r2SCAN on HSE06 geometries run on alpha-quartz SiO2 (space group #154), substitutional boron impurity at the silicon site complexed with a vacancy on the oxygen sublattice, charge 0, spin 1/2, about C1 symmetry, nucleus: Si with 3 O at 1.62 to 1.63 Å, with the most spin (remark: the isotropic part lacks core polarization) finished: isotropic part of the ²⁹Si hyperfine tensor = -1169 MHz, axial component b of the ²⁹Si hyperfine tensor (A∥ = a + 2b) = -56.9 MHz
r2SCAN on HSE06 geometries run on beta-Si3N4 (space group #176), silicon-on-nitrogen antisite complexed with a vacancy on the nitrogen sublattice, charge +1, spin 1/2, on the N site with 3 Si at a mean 1.73 Å and the N site with 3 Si at a mean 1.74 Å, about C1 symmetry, nucleus: Si with 4 N at 1.72 to 1.73 Å, 2.9 Å from the atom with the most spin (remark: the isotropic part lacks core polarization) finished: isotropic part of the ²⁹Si hyperfine tensor = -26.5 MHz, axial component b of the ²⁹Si hyperfine tensor (A∥ = a + 2b) = -2.22 MHz
r2SCAN on HSE06 geometries run on Si-I, interstitial fluorine atom complexed with an interstitial oxygen atom, charge 0, spin 1/2, about Cs symmetry, nucleus: Si with 3 Si at 2.31 to 2.33 Å and 1 F at 2.40 Å, with the most spin (remark: this charge is never the stable one; the isotropic part lacks core polarization) finished: isotropic part of the ²⁹Si hyperfine tensor = -163 MHz, axial component b of the ²⁹Si hyperfine tensor (A∥ = a + 2b) = -42.9 MHz
DD-PBE0 on HSE06 geometries run on 4H-SiC (space group #186), substitutional boron impurity at the silicon site, 4H polytype, charge 0, spin 1/2, on the hexagonal site of Si, about Cs symmetry, nucleus: Si with 4 C at 1.86 to 1.89 Å, 1.86 Å from the atom with the most spin, mean of 2 alike (remark: the isotropic part lacks core polarization) finished: isotropic part of the ²⁹Si hyperfine tensor = 24.5 MHz, axial component b of the ²⁹Si hyperfine tensor (A∥ = a + 2b) = 0.58 MHz